| compound | case | theory | remark | summed spin population Σρ(Hf) [electrons] | summed spin population Σρ(O) [electrons] | summed spin population Σρ(W) [electrons] |
|---|---|---|---|---|---|---|
| monoclinic hafnium(IV) oxide | W on the Hf site (W_Hf), q = -2, S = 1, approximate C1 symmetry | r²SCAN on HSE06 geometries | this charge is never the stable one | 0.06 | 0.44 | 1.50 |